the gas-phase reaction SnCpCl3 → SnCl3 + Cp was studied in CCSD(T)//PBE0-D3(BJ) (remark: not checked against measurements), where its reaction enthalpy for bond cleavage at 298 K equals 229.6 kJ mol⁻¹.
the CFCFO + O⁺ + 2e⁻ channel in the electron ionization of gas-phase (COF)2 (parent molecule: oxalyl fluoride) was studied in ωB97M-V//ωB97X-D3(BJ) (remark: a ground state's spin is unsure), where its thermochemical threshold at 0 K equals 21.47 eV.
Within DFT-PBEsol, wurtzite AlN with Sc on 16.7% of the cation sites (stress-free, one quasi-random Al40Sc8N48 cell) is found to have an a-axis lattice constant of 3.187 Å and a lattice constant c of 4.997 Å.
Within PBEsol + non-self-consistent spin-orbit coupling on rescaled r2SCAN geometries, a freestanding 1.77 nm thick membrane with (110) surface orientation, made of iridium (Fm-3m) (13-atomic-layer film with current flowing along [001] at 300 K) (remark: not checked against measurements) is found to have a ballistic conductance per unit width of 23.4 G₀/nm, a conductance per unit cross-section in the ballistic limit of 1.03 ×10¹⁵ S/m², a ratio of ballistic conductance per cross-sectional area to that of the bulk of 0.529 and a σ/σ_bulk (same constant τ) of 0.269.
wurtzite Al0.67Sc0.33N with Mg on 2.08% of the cation sites and Ti on 2.08% of the cation sites (stress-free, one quasi-random Al30Sc16TiMgN48 cell) was studied in DFT (LDA), where its longitudinal acoustic velocity along c (open circuit) equals 8.39 km/s.
Within scalar-relativistic Hartree-Fock, an isolated neutral In–Sn atom pair (state: lowest found, energy reference: free atoms) (remark: not checked against measurements) is found to have an interaction energy ΔE_int at 1.4 Å of 51.52 eV, an interaction energy ΔE_int at 1.5 Å of 34.28 eV, an interaction energy ΔE_int at 1.6 Å of 23.04 eV, an interaction energy ΔE_int at 1.8 Å of 10.60 eV, an interaction energy ΔE_int at 2 Å of 4.561 eV and an interaction energy ΔE_int at 2.2 Å of 1.346 eV.
Within ωB97M-V/SMD//B3LYP-D4 with 12 explicit outer waters and a learned potential's vibrations, the aqueous conversion of [ZnF3(OH)(H2O)]²⁻ (trigonal bipyramidal, singlet) to [ZnF3(OH)]²⁻ (tetrahedral, singlet) (reaction balanced with liquid water) (remark: not checked against measurements; unsure by about 10 kJ/mol) is found to have a standard-state Gibbs free energy change (25 °C) of 22.0 kJ mol⁻¹.
Within B2GP-PLYP-D3(BJ)//ωB97X-D3(BJ), the gas-phase ion-pair formation e⁻ + SiCl2(NMe2)2 → SiCl(NMe2)2⁺ + Cl⁻ + e⁻ (remark: not checked against measurements) is found to have a thermochemical threshold at 0 K of 7.07 eV.
The reaction O-H* + HfCl4 → O-HfCl3* + HCl (first ligand exchange) on hydroxylated α-Al2O3(0001), with 5.1 terminal OH and 5.1 bridging OH per nm² (in-plane supercell area of 1.37 nm²) was studied in transition-state theory on HSE06-D3(BJ)//r2SCAN+rVV10 (remark: r2SCAN+rVV10 missed its lab check on barriers; a higher saddle may lie on the way; other bonds change too), where its base-10 logarithm of the forward reaction rate constant (s⁻¹) from the adsorbed complex at 100 °C equals -6.9, its base-10 logarithm of the forward reaction rate constant (s⁻¹) from the adsorbed complex at 200 °C equals -2.9, its base-10 logarithm of the forward reaction rate constant (s⁻¹) from the adsorbed complex at 300 °C equals -0.3 and its base-10 logarithm of the forward reaction rate constant (s⁻¹) from the adsorbed complex at 400 °C equals 1.6.
An Al atom (in C2H6Al; bonded to 2 C, and to O of the surface) of the adsorbed product of the step O-SiMe3* + Al2Me6 → O-Al2Me5* + SiMe4 (earlier: SiMe3(NMe2) binds at O-H and loses NMe2 as HNMe2) on α-cristobalite SiO2(101) with 4.9 Q³ silanols/nm² (adsorbed at a surface density of 0.61 × 10¹⁴ per cm²) was studied in r2SCAN+rVV10 (remark: the product may have lower forms), where its minimum Al–C bond length equals 1.95 Å, its max. Al-C bond distance equals 1.96 Å, its Al–O(surf) bond length equals 1.74 Å and its height relative to the topmost heavy atom of the surface before adsorption equals 1.3 Å.
the attack of HF(aq) that breaks the Si–N bond of Si(NH2)2(OH)-NH2 (a cluster representing silicon nitride) (associative attack at 1 molar etchant, with 3 more water molecules included explicitly) was studied in PBE0-D3(BJ)/SMD//B3LYP-D4 (remark: this method missed its lab check; ωB97M-V's Si-N barriers are far below those from measured etch rates), where its overall free-energy barrier ΔG‡ (25 °C, largest climb from the reactants or any earlier minimum) equals 29.0 kJ mol⁻¹ and its log10 of the per-bond transition state theory rate in s⁻¹ at 25 °C in 1 M etchant equals 7.7.
Ni(CH2CHCH2)Cp adsorbed on Ni(111) was studied in r2SCAN+rVV10//rev-vdW-DF2 (remark: the same calculation in rev-vdW-DF2 missed its lab check), where its formation energy (against Ni(CH2CHCH2)Cp(g)) equals -1.18 eV and its reaction energy of formation from solid nickel, gaseous CH4 and gaseous H2 equals 9.72 eV.
Within transition-state theory on optB88-vdW//r2SCAN+rVV10, the reaction InMe3 → InMe2* + Me* (InMe3 = trimethylindium) on a-HfO2 (6.7 OH/nm²) (1.19 nm² periodic slab, gas held at 10 Pa) (remark: r2SCAN+rVV10 missed its lab check on sticking probabilities; one patch of a glass that a learned potential made; the product can fall back, so it assumes a further step that takes 1 s; the saddle may be that of another motion; with estimated vibrations) is found to have a log10(net TOF / s⁻¹) at 150 °C, without competing reactions of -4.2, a log10(net TOF / s⁻¹) at 250 °C, without competing reactions of -6.2, a log10(net TOF / s⁻¹) at 350 °C, without competing reactions of -7.6 and a log10(net TOF / s⁻¹) at 450 °C, without competing reactions of -8.6.
Within r2SCAN+rVV10//rev-vdW-DF2, Ru(cyclo-C(CH2CH2)CHCHCHCHCH)(CH2CHCHCH2)* → Ru(CH2CHCHCH2)* + cyclo-C(CH2CH2)CHCHCHCHCH* on Ru(10-15) (remark: the same calculation in rev-vdW-DF2 missed its lab check; a bond is so stretched that an adsorbate may be little more than its pieces; the barrier may be too low, as DFT didn't follow the whole path) is found to have an energy barrier for the surface reaction from the adsorbed initial state of 0.26 eV.
The etch step (*Si)GeCl3 + H2O(g) → *SiH + GeCl3(OH)(g) (H2O breaking the last Ge-Si back bond) on Si(111), with one H on each top Si atom (1.15 nm² cell) was studied in r2SCAN+rVV10 (remark: this method missed its lab check on barriers), where its Ea (from the adsorbed state) equals 2.40 eV, its saddle-point energy relative to the separated-reactant asymptote equals 2.13 eV and its reverse activation energy relative to the adsorbed products equals 1.93 eV.
Within scalar-relativistic PBE0, an isolated pair of neutral K and La atoms (lowest electronic state found, classical scattering by the repulsive part of the potential, by centre-of-mass energy) (remark: not checked against measurements) is found to have a σMT(E = 100 eV) of 4.96 Å², a σMT(E = 300 eV) of 2.92 Å², a σMT(E = 1000 eV) of 1.45 Å² and a σMT(E = 3000 eV) of 0.722 Å².
a near-interface oxygen vacancy at the Al2O3/In0.5Ga0.5As(001) interface with cation termination (4.5 Å into the amorphous Al2O3 from interface 2, the lower cation-terminated (001) face of In0.5Ga0.5As against Al2O3, at a site bonded to 3 Al) was studied in TASK (remark: one site in one model; one charge is only metastable; a lower structure may be missing; the same calculation in HSE06 missed its lab check), where its E(+2/+1) − EV, with EV of In0.5Ga0.5As equals 2.19 eV and its E(+2/0) − EV, with EV of In0.5Ga0.5As equals 2.17 eV.
cyclo[C(CHCH3)CHCHCHCH]* on Rh(211) was studied in detailed balance with unit sticking on r2SCAN+rVV10//rev-vdW-DF2 (remark: the same calculation in rev-vdW-DF2 missed its lab check on binding energies; the slab's lower magnetic state isn't used), where its log10 k_des (s⁻¹) at 200 °C equals -25.3, its log10 k_des (s⁻¹) at 300 °C equals -17.6 and its log10 k_des (s⁻¹) at 400 °C equals -12.2.
Within LC-ωPBE, a near-interface As dangling bond with two As-Ga back bonds in Al2O3/As-terminated GaAs(001) (0.7 Å into the GaAs from interface 1, the upper As-terminated (001) face of GaAs against Al2O3, total charge 0, reaction: among the atoms of As• + HF, a step that breaks As-As, O-Al and F-H and forms As-H, As-As and Al-F) (remark: one path at one site in one model; a more direct path may be much lower; an end point may not be fully relaxed; may include a change elsewhere in the stack; not checked against measurements) is found to have an ETS relative to neutral DB + HF(g) of 0.49 eV.
gaseous Si(OtBu)2⁺ (doublet, cation of: bis(tert-butoxo)silicon) was studied in ωB97X-D3(BJ), where its stockholder (Hirshfeld) charge on Si equals 0.69 e, its Hirshfeld charge on each tert-butoxo ligand equals 0.15 e, its Hirshfeld spin on Si equals 0.67 and its Hirshfeld spin population on each tert-butoxo ligand equals 0.17.
MoO(OH)Cl2/Mo(110) was studied in rev-vdW-DF2 (remark: this method missed its lab check), where its formation energy relative to Mo(s), HCl(g), H2O(g) and H2(g) equals -5.16 eV.
A Ga atom (with a share of the trapped electrons; neighbours O at 1.87, 1.88 and 1.97 Å; nearest metal Ga at 2.47 Å; 1.71 Å from the defect) at an O vacancy (charge 0; the missing O was bonded to 3 Ga; nearest metals Ga at 1.4 Å, Ga at 1.7 Å, Ga at 2.1 Å, Ga at 3.5 Å and Ga at 3.5 Å) in amorphous indium gallium zinc oxide with an atomic ratio of In:Ga:Zn = 1:3:2 was studied in HSE06 ΔSCF on r2SCAN geometries (remark: not checked against measurements; a learned potential made the glass), where its Ga 2p core-level binding energy shift relative to the Ga average in the defect-free film equals -0.63 eV.
the aqueous cleavage of the Si-N bond of SiF3-NHSiH3 (a cluster model of silicon nitride) by H3PO4 with H3O⁺ (3 further explicit waters, etchant at 1 mol/L, its parts already together, associative path) was studied in ωB97M-V/C-PCM//B3LYP-D4 (remark: this method missed its lab check), where its TS4 free energy referenced to the infinitely separated reactants (Si–N bond rupture and H transfer, 25 °C) equals 27.4 kJ mol⁻¹ and its Gibbs free energy of the product complex relative to the separated reactants at 25 °C equals -39.0 kJ mol⁻¹.
A titanium–oxygen divacancy in tetragonal strontium titanate (I4/mcm) (charge -1, spin 1/2, on the O site with 4 Sr and 2 Ti at a mean 2.49 Å, about C1 symmetry, nucleus: Ti with 6 O at 1.85 to 2.08 Å, 3.94 Å from the atom with the most spin) was studied in DD-PBE0 on HSE06 geometries (remark: this charge is never the stable one; some of the distortion may be the host's own), where its isotropic part of the ⁴⁷Ti hyperfine tensor equals 0.75 MHz, its anisotropic HFCC b(⁴⁷Ti) in A∥ = A_iso + 2b equals -0.14 MHz, its quadrupole coupling constant eQV_zz/h for titanium-47 equals 6.90 MHz and its Voronoi spin population of the atom equals -0.005 electrons.
The reaction HfCl4 → HfCl3* + Cl* on amorphous InGaZnO4 with 6.9 OH per nm² (1.16 nm² cell) was studied in ωB97M-V//r2SCAN+rVV10 (remark: r2SCAN+rVV10 missed its lab check on barriers; a lower path may exist; an unconfirmed saddle; one patch of a glass that a learned potential made; other bonds change too; the slab has a lower form), where its ΔE‡ relative to the separated reactants equals -1.94 eV.
Within PBE0-D3(BJ) on r2SCAN+rVV10 geometries, one He atom in Al2SiO5 with an amorphous structure (lowest-energy site in one cell, centered 2.55 Å from the nearest atom of the pristine glass, shortest contact He–O 2.58 Å) (remark: not checked against measurements; a learned potential made the glass) is found to have an E_sol (vs. free gas, < 0 if bound) of 0.06 eV.
Within CCSD(T)//ωB97X-D3(BJ), the gas-phase dissociative electron attachment e⁻ + SiMe(OEt)2 → Si(OEt)2⁻ + CH3 (remark: not checked against measurements) is found to have a thermochemical threshold at 0 K of 1.89 eV.
Within r2SCAN+rVV10, the reaction GeH4(g) → GeH3* + H* (dissociative adsorption; GeH3 goes to the Ge atom and H to the Si atom) at the two atoms of one dimer (bare Si and bare Ge) on clean (2×1)-reconstructed Si0.75Ge0.25(001) under −1.0% epitaxial strain, matched to Si (A = 2.36 nm² per surface cell) (remark: one random arrangement of the alloy; other bonds change too; the product isn't quite the equation's) is found to have a zero-point correction to ΔE_rxn, from the separated reactants to the product of 0.05 eV.
gaseous MoCpCl (name: chloro(cyclopentadienyl)molybdenum) was studied in ωB97X-D3(BJ), where its shortest distance from the central molybdenum atom to a ligand carbon atom equals 2.161 Å, its longest Mo(center)–C(ligand) distance equals 2.301 Å, its Mo–Cl interatomic distance equals 2.295 Å and its θ(Cl-Mo-Cp) equals 174 deg.
the Rh vacancy on the Al/Rh-terminated (211) surface of CsCl-type RhAl (ideal truncation of the bulk crystal) was studied in PBEsol + transition-state theory with r2SCAN vibrations (remark: the same calculation in r2SCAN missed its lab check on pure metals' adatoms; this ideal face wouldn't be stable in equilibrium), where its log10[Dd (cm²/s)] across [01-1] at T = 300 °C equals -28.2.
A freestanding 1.19 nm thick membrane with (101) surface orientation, made of tungsten disilicide (I4/mmm) (12-atomic-layer slab, Si-terminated on both sides, unrelaxed spacing of 0.99 Å to the subsurface W layer) was studied in RPBE on rescaled r2SCAN geometries (remark: this method missed its lab check on elements' work functions), where its work function Φ equals 4.94 eV.
the aqueous cleavage of the Ti-N bond of Ti(NH2)3-NHTi(NH2)3 (a cluster model of a nitrogen-rich nitride of Ti) by OH⁻ (3 further explicit waters, etchant at 1 mol/L, hydrolysis) was studied in B3LYP-D4/C-PCM (remark: this method missed its lab check; the metal has fewer neighbors than in many solids, so may react far more easily than its film; the metal may hold too few waters; ωB97M-V's barriers on metals are below measured ones; forms with a further bridge, which can be much lower, were left out), where its ΔG at 25 °C from the lower to the upper of the two points defining the ωB97M-V barrier equals 34.8 kJ mol⁻¹.